Simulation summary

When the CdIn2GeAs4 (001) surface (I-4) is calculated with r2SCAN+rVV10, the surface formation energy is 0.84 J/m^2.

We ran DFT (r2SCAN) on Sc3Ti4Ge2N10 (R-3m) and found that its calculated density is 4.98 g/cm³, its E_compound − E_competing phases is 33 meV/atom, its cohesive energy E_c is 6.08 eV atom⁻¹ and its N(E_F) is 0.24 per eV per atom.

We ran r2SCAN+rVV10 on cubic antiperovskite Sr3SiO (Pm-3m) and found that its E_f is -1.52 eV atom⁻¹.

When CuAu-ordered GaAlN2 (P-4m2) (temperature: 300, grain: 20) is calculated with DFT (r2SCAN), the maximum directional lattice thermal conductivity at 300 K from the Boltzmann transport equation with r2SCAN is 158.55 W/m·K, the lattice contribution to the thermal conductivity at 300 K (directional average, single isotope per element, r2SCAN + BTE) is 154.84 W/m·K, the four-phonon (4ph) share of scattering among the phonons responsible for heat transport at 300 K from the Peierls–Boltzmann equation in r2SCAN is 2.0 %, the cutoff MFP giving half of the total lattice thermal conductivity at 300 K by the BTE with the r2SCAN meta-GGA is 326.2 nm, the r2SCAN phonon thermal conductivity in the a direction at 300 K from Boltzmann transport theory is 158.55 W/m·K and the κ_lat,b (300 K, BTE, r2SCAN) is 158.55 W/m·K.

We ran hybrid DFT (HSE06) on BONH2 (Pna21) and found that its computed smallest direct gap is 7.21 eV.

We ran DFT (r2SCAN) on Sc5GaS4 (I4/m) and found that its net magnetic moment μ is 0.00 μB per atom.

We ran DFT (PBEsol) on TiV2C3 (P21/m) and found that its net magnetic moment μ is 0.00 μB per atom.

When Si3PON5 (P1) is calculated with r2SCAN, at 300 K with vibrations, the phonon-corrected volume V at 300 K from the r2SCAN meta-GGA is 11.61 A^3/atom.

When Ba2ZnS2F2 (P-4m2) is calculated with hybrid DFT (HSE06), the HSE06-calculated scattering efficiency S of the strongest Raman band above 50 cm⁻¹ is 33.1 10⁻⁹ per cm and steradian, the total Raman scattering efficiency above 50 cm⁻¹ (HSE06, LO modes excluded) is 171.4 10⁻⁹ per cm and steradian, the area of the dominant Raman line normalised to that of the whole spectrum, from the HSE06 hybrid functional is 19 % and the highest zone-centre vibrational wavenumber from HSE06, excluding the LO shift is 320 cm⁻¹.

When CsLiGa2S2Cl4 (P3_1) is calculated with hybrid DFT (HSE06), the computed smallest direct gap is 4.43 eV, the computed band gap in the presence of spin-orbit coupling is 4.43 eV, the calculated density is 2.86 g/cm³ and the E_compound − E_competing phases is 26 meV/atom.

We ran DFT (r2SCAN) on Zr2NbCd3 (P4/mmm) and found that its calculated density is 8.00 g/cm³, its E_compound − E_competing phases is 68 meV/atom, its cohesive energy E_c is 3.56 eV atom⁻¹ and its N(E_F) is 0.46 per eV per atom.

We ran r2SCAN+U on Ra2FeWO6 (I4/mmm) and found that its elastic shear modulus is 59 GPa and its Young's modulus E is 153 GPa.